Calculated properties

When Y3Ni6Al2 [Im-3m] is calculated with HSEsol, the D(E) averaged from about 0.4 eV below to about 0.4 eV above E_F is 0.415 states/eV per atom.

We ran HSE on the (010) surface of orthorhombic GaAlS3 [Pnma, No. 62] (5.3 Å thick film) and found that its γ_surf is 0.47 J/m2.

When a neutral niobium monovacancy (VNb) in hexagonal TiNbMo2N4 [P-6m2, No. 187] (32 atoms per supercell) is calculated with HSE, the D(E) averaged from about 0.4 eV below to about 0.4 eV above E_F is 0.406 states/eV per atom.

We ran GGA-PBEsol on neutral nitrogen in an interstitial position (N_i) in rhombohedral Hf2V3Co [R-3m, No. 166] (supercell size: 24 atoms, reference: pure elements) and found that its defect formation energy is -1.30 eV.

We ran SCAN+rVV10 on tetragonal Sc4TiAs5 [I4/m, No. 87] (remark: doubtful: it includes the strain energy of another functional's geometry) and found that its E_form is -1.41 eV/atom.

When the (100) surface of YPt2Cu2 [I4/mmm] (3.7 Å film) is calculated with GGA-PBEsol, the work function is 4.25 eV.

When CuIrS2 [R-3m] is calculated with HSE, the calculated smallest direct gap is 2.357 eV.

We ran r2SCAN+rVV10 on tellurium substituting for iron (TeFe) in rhombohedral LiLa2FeO6 [R-3, No. 148] (1 in every 4 substituted) (remark: not the ground state) and found that its calculated largest energy gap near the Fermi level is 1.373 eV and its calculated gap between the highest occupied and lowest unoccupied levels is 0.000 eV.

We ran HSE on rhombohedral Sc3Pd2 [R-3, No. 148] and found that its D(E) averaged from about 0.4 eV below to about 0.4 eV above E_F is 0.795 states/eV per atom.

We ran GAM on iron substituting for aluminum (FeAl) in cubic Ca3AlO [Pm-3m, No. 221] (12.5% Fe-doped) and found that its D(E) averaged from about 0.4 eV below to about 0.4 eV above E_F is 0.544 states/eV per atom and its largest local magnetic moment (spin contribution) is 3.097 μB.

We ran r2SCAN+rVV10 on a neutral antimony-on-tellurium antisite defect (SbTe) (site 1 of 3) in a sheet of ordered Sb2Se0.5Te2.5 (20 atoms per supercell) (remark: doubtful) and found that its work function is 5.06 eV.

We ran HSE on monoclinic La2CrO6 [C2/c, No. 15] and found that its shortest interatomic distance d_min is 1.616 Å.